DFT results

W4MoTa3 (P4/mmm)
functional: vdW-DF3-opt1
formation energy per atom: -0.11 eV atom⁻¹

Cu2SnS2Te (Imm2), at 12 GPa
functional: DFT-PBEsol
volume: 19.3 Å³ per atom

AlPdZrMg (F-43m)
functional: rev-vdW-DF2
volume: 17.8 Å³ per atom

CuPtW (P-6m2), fixed NbPtCu cell
functional: r2SCAN+SOC
average DOS within approximately ±0.2 eV of the Fermi level: 0.422 states/eV per atom
mean Fermi velocity ⟨vF⟩: 5.443 10⁵ m/s

PdO2 (P63mc), biaxial ε∥ = +1.5%, (0001) plane
functional: PET-OMat-S+D3(BJ) (machine-learned potential)
direction-averaged lattice contribution to the thermal conductivity at 300 K: 152.9 W m-1 K-1
300 K lattice thermal conductivity (LTC) transverse to the c axis: 227.2 W m-1 K-1
lattice thermal conductivity κL along c at 300 K: 4.429 W m-1 K-1
Tr(κL)/3 at 300 K with zero isotopic mass variance: 184.5 W m-1 K-1

AgSrSi (P63/mmc)
functional: PET-MAD-S 1.6 (machine-learned potential)
formation energy per atom: -0.39 eV atom⁻¹

YNiInSi2 (I-4m2)
functional: DFT-PBEsol
bulk elastic modulus: 110 GPa

ordered In0.5Ga0.5SbSeTe2 (Pm)
functional: DFT (LDA)
volume: 27.4 Å³ per atom

B2NP (P-4m2), biaxial ε∥ = +1.6%, (001) plane
functional: PET-OMat-S (machine-learned potential)
total energy per atom referenced to zero strain: 6.849 meV per atom
⟨σ∥⟩ (tension positive): 7.750 GPa

ordered WSi0.5Ge0.5 (P2/m)
functional: r2SCAN+SOC
formation energy per atom: 0.45 eV atom⁻¹

ordered Zn0.5Cd1.5As2O7 (C2)
functional: HISS+SOC
calculated band gap: 5.05 eV

GaIn2AsSb2 (P-4m2), at 8 GPa
functional: r2SCAN+SOC
volume: 27.3 Å³ per atom

TiNaRb2OF5 (I4mm)
functional: DFT (r2SCAN)
average high-frequency dielectric constant: 2.307
static refractive index n(0) averaged over directions: 1.519
double refraction (ne − no): 0.045

Al3AgMg3Ge2 (P-62m)
functional: optB88-vdW
average DOS within approximately ±0.2 eV of the Fermi level: 0.302 states/eV per atom

BSF (R3m)
functional: rev-vdW-DF2
remark: doubtful: two programs disagree under rev-vdW-DF2
direction-averaged lattice contribution to the thermal conductivity at 300 K: 22.28 W m-1 K-1
300 K lattice thermal conductivity (LTC) transverse to the c axis: 32.21 W m-1 K-1

PbBiO2F (P21/m), -0.75% uniaxial strain along [001]
functional: DFT (r2SCAN)
remark: without LO-TO splitting
highest optical phonon frequency at Γ: 484 cm-1